Simulation summary

Formula	Symmetry	Case	Method	Remark	Result
tantalum monocarbide	Fm-3m, no. 225	free-standing (100) slab, 0.67 nm thick,, 3-layer slab	r2SCAN	this method missed its lab check on elements' work functions	work function Φ 3.41 eV
PtAl	P2_13, no. 198	free-standing (100) slab, 0.73 nm thick,, film of 6 atomic layers, two mixed Al/Pt surfaces cut 0.92 Å above the underlying Al/Pt layer, top surface covered with an ordered hydrogen adlayer of 4.2 atoms nm⁻²	r2SCAN	this method missed its lab check on elements' work functions	WF (avg. of top and bottom faces) 4.79 eV
scandium trialuminide	Pm-3m, no. 221	unsupported Ø 2.03 nm nanowire with [110] axial orientation, made, Al82Sc28 per period, 110 atoms in total	PBEsol on rescaled r²SCAN geometries	this method missed its lab check on elements' work functions	work function Φ 4.05 eV
gold	Fm-3m, no. 225	free-standing (111) slab, 0.71 nm thick,, 3-atomic-layer slab, ordered H adsorption on the top side at a coverage of 6.8 × 10¹⁴ atoms/cm²	PBEsol on rescaled r²SCAN geometries	this method missed its lab check on elements' work functions	WF (avg. of top and bottom faces) 5.19 eV
hafnium mononitride	Fm-3m, no. 225	unsupported Ø 1.05 nm nanowire with [110] axial orientation, made, Hf12N12 per period, 24 atoms in total	PBEsol on rescaled r²SCAN geometries	this method missed its lab check on elements' work functions	work function Φ 3.80 eV
ZrN (100) surface, bare before adsorption, with 19.1 × 10¹⁴ F atoms/cm² adsorbed	-	surface unit cell of 0.84 nm²	r²SCAN+rVV10	a rebuilt layer, which a real surface needn't reach; the slab may be too thin	Φ 6.64 eV; work function shift with respect to the unmodified surface 4.35 eV
titanium monosilicide	Pnma, no. 62	free-standing (010) slab, 1.45 nm thick,, 8-layer slab	PBEsol on rescaled r²SCAN geometries	this method missed its lab check on elements' work functions	work function Φ 4.01 eV
ScAl	Pm-3m	free-standing 1.01 nm diameter [110] nanowire, 20 atoms per repeat, as Al10Sc10	r2SCAN	this method missed its lab check on elements' work functions; magnetic here, unlike the bulk, perhaps spuriously; counted from a Fermi level inside its gap	work function Φ 3.53 eV